First-principles data

Task: estimate the ωB97X-D3(BJ) result for BBr3 + SiHCl → BBr2SiHBrCl (insertion, gas phase).
Answer: Hirshfeld (stockholder) charge of boron in the product 0.01 e and Hirshfeld (stockholder) charge of silicon in the product 0.24 e